{"formula": "MgTiCu₂", "sg": "Fm3̄m, #225", "xc": "r²SCAN", "Bader volume averaged over Mg sites [Å^3]": 5.3, "Bader volume averaged over Ti sites [Å^3]": 11.5, "Bader volume averaged over Cu sites [Å^3]": 20.3}
{"formula": "Ta2MnPt9", "sg": "P4/mmm", "xc": "r²SCAN", "Bader volume averaged over Ta sites [Å^3]": 11.6, "Bader volume averaged over Mn sites [Å^3]": 10.2, "Bader volume averaged over Pt sites [Å^3]": 16.9}